DFT results

gaseous disilazane⁺, doublet, cation of: disilazane / ωB97X-D3(BJ) / r$_{min}$(Si–H bond) 1.471 Å / length of the longest Si–H bond 1.480 Å / bond length r(Si-N) 1.827 Å / bond length r(N-H) 1.023 Å